We ran r2SCAN on tetragonal Ti-Fe-Rh-Zn compound TiFeRh4Zn2 (#123) and found that its real part ε_1 of the complex permittivity for 633 nm light is 9.3 and its imaginary part of the dielectric constant at a wavelength of 633 nm is 28.